Computed values

With PBEsol+DMFT, we obtain for Cd1 Mn1 Se2 (Pmm2) (remark: not the ground state) a largest persistent d-electron local moment in the paramagnet of 4.829 Bohr magnetons and a largest unscreened (instantaneous) d-shell local moment of 4.846 Bohr magnetons. With HSEsol, we obtain for Ta5NbC2N4 (Amm2) a D(E) averaged from about 0.4 eV below to about 0.4 eV above EF of 0.178 states/eV per atom. Calculations on Pb3CdSe2Te2 (R3m) with r2SCAN+SOC yield a volume per atom of 39.3 Å^3/atom. With HSE06+D3(BJ), we obtain for ZnTlF6 (P-1) a computed band gap Eg of 0.00 eV. Experiment gives In0.5Al0.5N (alloy, wurtzite, P63mc) an optical gap of 2.56 eV (film, sputtered on sapphire, degenerate n-type 10^20-10^21 cm-3, Burstein-Moss shifted). Calculations on ordered In0.5Al0.5N (P3m1) with MN15 yield a computed direct gap Eg,dir of 3.718 eV. With DFT (r2SCAN), we obtain for Nb2AsP (Pc) a ρ_calc of 7.233 g/cc, an average nearest-neighbour interatomic distance of 2.565 angstrom, an a-axis length of 4.808 angstrom, a length of lattice vector b of 4.807 angstrom, a unit-cell parameter c of 6.274 angstrom and an angle between the a and c axes of the conventional cell of 112.5 deg. With hybrid DFT (HSE06), we obtain for ordered CaS0.5Se0.5 (P4/mmm) (in the unit cell of Sr2SSe) a computed band gap Eg of 3.53 eV. With MACE-MPA-0 (machine-learned potential), we obtain for Pb1 Se5 Sn4 (I4/m) (external pressure of 2 GPa) a lowest optical phonon frequency at Γ (imaginary shown as negative) of 40.98 cm⁻¹. With DFT (LDA), we obtain for C15 Laves phase BaPd2 (Fd-3m) a formation energy per atom of -0.65 eV/atom. With DFT-PBEsol, we obtain for Al2CTe (I-42d) a formation energy per atom of -0.15 eV/atom. With HSE06+D3(BJ), we obtain for Br2 Cl2 In3 O4 Sc1 (Fmm2) a formation energy per atom of -1.90 eV/atom. Calculations on Nb3 Se4 Te4 W1 (P3m1) with rVV10 yield a volume per atom of 25.0 Å^3/atom. Calculations on Sc2ZnAl3 (R-3m) (+1.5% biaxial strain in the (0001) plane) with hybrid DFT (HSE06) yield a D(E) averaged from about 0.2 eV below to about 0.2 eV above EF of 0.561 states/eV per atom, an E_strained − E_unstrained of 5.200 meV atom⁻¹ and a half-trace of the in-plane stress tensor (compression negative) of 3.025 GPa. With r2SCAN-L, we obtain for Ta2VMo3 (P4/mmm) (on the lattice of Ta2NbMo3) a D(E) averaged from about 0.2 eV below to about 0.2 eV above EF of 0.855 states/eV per atom. Calculations on SrGe4Se5 (Immm) with DFT (r2SCAN) yield an orientationally averaged effective hole mass (harmonic average) of 0.122 m0. With evGW@r2SCAN, we obtain for ordered Sn0.5Si0.5O2 (Cmmm) (external pressure of 15 GPa) a computed band gap Eg of 6.23 eV. Calculations on Nb6 Ti1 Zr2 (Fmmm) (external pressure of 3 GPa) with DFT (r2SCAN) yield a volume per atom of 18.6 Å^3/atom. Calculations on Hf1 O3 Zn1 (R-3) with WC yield a me* of 0.39 m0. Calculations on double perovskite MgLa2GeO6 with DFT-PBEsol (remark: without LO-TO splitting) yield a highest optical phonon frequency at Γ of 706 cm⁻¹. Calculations on MgNbCu4 (F-43m) with hybrid DFT (HSE06) yield a formation energy per atom of 0.15 eV/atom. With hybrid DFT (HSE06), we obtain for Zr2Tl (I4/mmm) a computed band gap Eg of 0.00 eV. With DFT (r2SCAN), we obtain for AgCu2Al (Pmm2) a formation energy per atom of -0.06 eV/atom. Calculations on Be1 Hg1 S2 Se2 Zn2 (P2) with DFT (r2SCAN) yield a volume per atom of 21.1 Å^3/atom. Calculations on Ag1 Au1 La1 Pt1 (R3m) with BEEF-vdW yield a volume per atom of 23.2 Å^3/atom. With DFT (LDA), we obtain for Mg5 S2 Se3 Te1 Zn1 (P1) a formation energy per atom of -1.10 eV/atom. With DFT-PBEsol, we obtain for SnPbHgO2Cl2 (Cm) (remark: doubtful) an a-axis length of 11.83 angstrom. Calculations on Pd1 Sr1 Zn4 (F-43m) with DFT-PBEsol yield an isotropic shear modulus μ (Hill approximation) of 26.67 GPa, a Young's modulus E in the Hill approximation of 72.19 GPa, a C11 of 129.1 GPa, a C12 of 58.33 GPa, a C44 of 22.06 GPa and a νH of 0.353. Calculations on Pb4SnS4Se (R-3m) (-2% biaxial strain in the (0001) plane) with DFT-PBEsol yield a volume per atom of 25.3 Å^3/atom. Calculations on Cd1 Pb4 Se6 Sn1 (P-3m1) with DFT-PBEsol yield a C44 of 35.78 GPa, a νH of 0.303, a longitudinal sound velocity vl (polycrystalline) of 3.398 km s⁻¹, a transverse sound velocity vt of the polycrystalline aggregate of 1.805 km s⁻¹ and a Debye temperature derived from elastic moduli of 200.2 K. With PET-OMAD-S+D3(BJ) (machine-learned potential), we obtain for rhombohedral As2Te3 (under biaxial strain of -1.6% in the (0001) plane) an E_strained − E_unstrained of 2.427 meV atom⁻¹ and a half-trace of the in-plane stress tensor (compression negative) of -0.927 GPa. With DFT-PBEsol, we obtain for ordered KCl0.5Br0.5 (R-3m) (remark: without LO-TO splitting) a highest optical phonon frequency at Γ of 148 cm⁻¹. Calculations on Sr4SSe3 (P4/mmm) with hybrid DFT (HSE06) yield a computed direct gap Eg,dir of 3.127 eV.